First-principles data

When wurtzite GaN with O on 12.5% of the anion sites and compensating vacancies on 4.17% of the cation sites (stress-free, Ga46N42O6 cell) is calculated with r2SCAN+rVV10 (remark: not checked against measurements), the longitudinal wave velocity along the c axis at constant electric displacement is 7.89 km s⁻¹.
When B-site Fe (Fe$_{B}$) in c-boron arsenide (charge +1, no free-carrier scattering) is calculated with r2SCAN + T-matrix and Boltzmann transport (remark: this method missed its lab check on dopants that give free carriers), the number density of defects degrading the 300 K lattice thermal conductivity by 10% is 5.2e+17 per cm³ and the number density of defects degrading the 300 K lattice thermal conductivity by 50% is 5.9e+18 per cm³.
When O-site F adjacent to O-site N (F$_{O}$–N$_{O}$) in cubic indium oxide (charge 0, C1 symmetry, atom: the defect's F, with 4 In and 2 O as neighbours) is calculated with r²SCAN, the on-site force constant along the stiffest axis (all other atoms fixed) is 9.71 eV/Å², the second-largest eigenvalue of the single-atom Hessian (all other atoms frozen) is 4.91 eV/Å² and the self-force constant along the softest principal axis with the rest of the lattice frozen is 3.67 eV/Å².
We ran harmonic transition-state theory on optB88-vdW//rev-vdW-DF2 on the reaction NbCp(CO)4* → NbCp(CO)3* + CO* on Si-terminated NbSi2(10-12) (remark: the same calculation in rev-vdW-DF2 missed its lab check on barriers; the surface itself rearranges) and found that its log10(k$_{rev}$/s⁻¹) at 300 °C, per site at unit coverages is -2.6.
We ran HSE06 (relaxed in HSE06) on an O vacancy in amorphous In-Ga oxide (In:Ga = 1:5) (180-atom sample no. 5, Fermi level at the conduction band minimum, against ½O2) (remark: a learned potential made the glass; not checked against measurements) and found that its combined formation (lowest) and long-range migration energy, E$_{f}$ + E$_{b}$, in the +2 charge state is 4.62 eV.
We ran r²SCAN on a Zn atom (bonded to 4 O; 3.39 Å from the defect) at an O vacancy (charge +2; the missing O was bonded to 1 In, 1 Ga and 1 Zn; nearest metals Zn at 2.0 Å, In at 2.3 Å, Ga at 2.5 Å, Zn at 3.1 Å and In at 3.3 Å) in non-crystalline InGaZnO$_{4}$ formed by cooling at 270 kelvin per picosecond (remark: such values missed their lab check; a learned potential made the glass; the sign means little, as η is near 1) and found that its nuclear quadrupole coupling constant C_Q of ⁶⁷Zn is -33.8 MHz and its electric field gradient asymmetry parameter is 0.98.
When the gas-phase dissociative electron attachment e⁻ + InMe2(NEtMe) → InMe(NEtMe)⁻ + CH3 is calculated with PBE0-D3(BJ)//ωB97X-D3(BJ) (remark: not checked against measurements), the 0 K thermochemical threshold energy is 1.10 eV.
We ran r2SCAN+rVV10//rev-vdW-DF2 on MoOBr* → MoO* + Br* on Mo(111) (remark: this method puts whole depositions too far uphill) and found that its reaction energy with each species adsorbed separately is -0.08 eV.
When Si-site Ti (Ti$_{Si}$) in 4H-silicon carbide (in its lowest form at each charge) is calculated with HSE (remark: not checked against measurements), the formation energy change ΔE$_{form}$ of the defect in charge state 0 for a -1.5% hydrostatic change in cell volume is 113 meV, the formation energy change ΔE$_{form}$ of the defect in charge state 0 for a +1.5% hydrostatic change in cell volume is -110 meV, the strain-induced shift in formation energy under -2% in-plane biaxial strain on (001), charge state q = 0 is 316 meV, the strain-induced shift in formation energy under +2% in-plane biaxial strain on (001), charge state q = 0 is -340 meV, the strain-induced shift in formation energy for the lowest-energy defect orientation, uniaxial stress along [100], -1% strain, q = 0 is 62 meV and the strain-induced shift in formation energy for the lowest-energy defect orientation, uniaxial stress along [100], +1% strain, q = 0 is -69 meV.
We ran r2SCAN+rVV10 on La–Al co-doped polar o-phase Hf$_{0.5}$Zr$_{0.5}$O$_{2}$ (Pca2_1) with La on 6.25% and Al on 6.25% of cation sites, compensated by vacancies on 3.12% of O sites (stress-free, one quasi-random Hf14Zr14La2Al2O62 cell, uniform polarization reversal with the polar and spacer layers swapping roles) (remark: this method missed its lab check; the polar phase is strongly distorted; includes an atom's hop to another site; real films switch at far lower fields) and found that its forward intrinsic coercive field (maximum-slope estimate from the switching path) is 4.4 MV/cm and its intrinsic coercive field for backward switching, from the steepest slope of the energy path is 5.2 MV/cm.
When the aqueous species Ce(HSO$_{4}$)(H$_{2}$O)$_{7}$²⁺ (square antiprismatic, doublet, ligand bound by 1 sulfuryl O, protonated at sulfuryl O; ligand, in any protonation state: sulfate) is calculated with B3LYP-D4/C-PCM with no outer waters, the highest harmonic vibrational frequency is 3837 cm-1.
When adsorbed SiIN(CH$_{3}$)$_{2}$ on the Si termination of C49-TiSi$_{2}$(021) (indexed with a < c < b) is calculated with r2SCAN+rVV10//rev-vdW-DF2 (remark: the same calculation in rev-vdW-DF2 missed its lab check), the E$_{f}$ vs. CH$_{4}$(g), NH$_{3}$(g), SiH$_{4}$(g), HI(g) and H$_{2}$(g) is -0.37 eV.
We ran transition-state theory with Eckart tunneling on ωB97M-V//ωB97X-D3(BJ) on the vapor-phase conversion of RhCl(PF3)2 into RhHCl2(PF3)2 via HCl oxidative addition (remark: this method missed its lab check on rates; overstated, as the saddle lies below the reactants; may be far slower at low pressure) and found that its common logarithm of the high-pressure limiting rate coefficient in cm³ molecule⁻¹ s⁻¹ at 100 °C is -12.5, its common logarithm of the high-pressure limiting rate coefficient in cm³ molecule⁻¹ s⁻¹ at 200 °C is -12.6, its common logarithm of the high-pressure limiting rate coefficient in cm³ molecule⁻¹ s⁻¹ at 300 °C is -12.7 and its common logarithm of the high-pressure limiting rate coefficient in cm³ molecule⁻¹ s⁻¹ at 400 °C is -12.7.
We ran HSE on Li on Mo's site in 2H-MoS2 (P63/mmc) and found that its r$_{min}$(Li–S), charge state q = 0 is 2.46 angstrom, its distance of the Li atom from the lattice site, charge 0 is 0.02 angstrom, its r$_{min}$(Li–S), charge state q = -1 is 2.45 angstrom, its distance of the Li atom from the lattice site, charge -1 is 0.02 angstrom, its r$_{min}$(Li–S), charge state q = -2 is 2.44 angstrom and its distance of the Li atom from the lattice site, charge -2 is 0.03 angstrom.
When the surface reaction RhH(PF$_{3}$)$_{4}$(ads) + H(ads) → Rh(PF$_{3}$)$_{4}$(ads) + H$_{2}$(ads) on Al/Rh-terminated RhAl(110) is calculated with r2SCAN+rVV10//rev-vdW-DF2 (remark: this method puts whole depositions too far uphill), the reaction energy with each species adsorbed separately is -1.26 eV.
We ran PBE0-D3(BJ) on gaseous SnCl (remark: spin-orbit coupling is treated only roughly) and found that its molecular dipole is 2.54 D, its E(HOMO) is -5.00 eV, its calculated ΔE$_{HOMO}$-LUMO is 1.83 eV, its ZPVE is 2.1 kJ/mol, its standard entropy S° at 298 K is 253 J/(mol K) and its harmonic wavenumber of the most intense infrared absorption is 347 cm-1.